## Cu2ZnGeTe4 (I-42m)
r²SCANh results
remark: doubtful
calculated max. energy gap near EF: 0.367 eV

## Sr2GeO4 (P21/c), Sn substituting for Ge, 1 in 4
HISS results
calculated max. energy gap near EF: 5.817 eV
calculated electronic gap between occupied and empty levels: 5.817 eV